Simulation summary

crystal	symmetry	case	functional	remark	result
WCl₆ on the Si-terminated (112) surface of tetragonal WSi₂ bearing 3.2 N(CH₃)₂ species per nm²	-	supercell area of 1.24 nm²	r²SCAN+rVV10//rev-vdW-DF2	the same calculation in rev-vdW-DF2 missed its lab check on clean surfaces; it may split as it lands; an adsorbed state may be short-lived	coverage-induced change in adsorption energy from the clean surface (positive if weaker) 0.18 eV
monoclinic ZrO2	P21/c	Ge on Zr's site next to Y on Zr's site, charge 0, spin 1/2, about C1 symmetry, nucleus: Zr with 7 O at 2.02 to 2.36 Å, 2.12 Å from the atom with the most spin	DD-PBE0 on HSE06 geometries	a lower, rearranged state exists; the isotropic part is numerically unsure by about 3 MHz; the isotropic part lacks core polarization	isotropic ⁹¹Zr HFCC 13.2 MHz
orthorhombic O3 Pb1 Zr1	Pbam, orthorhombic	Cuᵢ	hybrid DFT (HSE06)	a lower state may be missing; the carriers may be the host's own; less sure for a partly filled d or f shell; the host's gap is unsure; this method missed its lab check	trap level Et − Ev (3+/2+) 0.57 eV; trap depth Ec − Et (3+/2+) 3.36 eV; trap level Et − Ev (2+/+) 1.50 eV; trap depth Ec − Et (2+/+) 2.42 eV; trap level Et − Ev (+/-) 3.46 eV; trap depth Ec − Et (+/-) 0.47 eV
Hf1 O4 Zr1	Pc, monoclinic	(Y_Zr–Hᵢ) defect complex, spin-polarized, total moment 0 μB at charge state 0 and 1 μB at charge state -1	DFT (r2SCAN)	one charge is never the lowest (negative U); one charge would lose its carrier to a band; such energies were too low in their lab check	optical ionization energy (vertical) for electron detrapping from charge -1 1.06 eV
gas-phase dissociative electron attachment e⁻ + SnMe3(NMe2) → SnMe2(NMe2) + CH3⁻	-	-	CCSD(T)//ωB97X-D3(BJ)	not checked against measurements	thermochemical onset at 0 K 2.79 eV
wurtzite AlN	-	(Zn_Al–V_N) defect complex, charge state -2	DFT (r2SCAN)	leaves out electrons in basins with no nucleus	net Bader charge of one aluminum atom located 2.1 Å from the centre of the defect 1.77 e; net Bader charge of one aluminum atom located 2.2 Å from the centre of the defect 2.02 e; net Bader charge of one aluminum atom located 2.3 Å from the centre of the defect 1.93 e; average net Bader charge of 3 nitrogen atoms at a distance of 2.6 Å from the defect centre -2.27 e; net Bader charge of one aluminum atom located 3.0 Å from the centre of the defect 2.41 e; net Bader charge of one nitrogen atom located 3.0 Å from the centre of the defect -2.44 e
β-Si3N4(0001) with 6.0 OH and 6.0 NH per nm²	-	band of the bend of NH bonded to two Si (mixed with the antisymmetric Si-N stretch of NH bonded to two Si; one mode per cell) at the reacting site after the step O-H* + SiMe3(NMe2) → O-SiMe3* + HNMe2, 1.5 nm² cell	DFT (PBEsol)	not checked against measurements; the product may have lower forms	out-of-plane IR intensity per cell 17 km/mol
(101)-oriented alpha-cristobalite SiO₂ with 4.9 Q3 Si-OH surface sites per nm²	-	band of the rock of CH3 bonded to Al (mixed with the motion of the slab's own bonds; 2 modes per cell) at the reacting site after the step O-SiMe3* + AlMe2(OiPr) → O-AlMe(OiPr)* + SiMe4 (earlier: SiMe3(NMe2) binds at O-H and loses NMe2 as HNMe2), 1.6 nm² surface cell	r²SCAN+rVV10	such values missed their lab check in r2SCAN+rVV10; the product may have lower forms; less sure, as it couples to atoms that were held	lowest harmonic normal-mode frequency within the band 645 cm-1; harmonic frequency ω of the band's highest-frequency mode 654 cm-1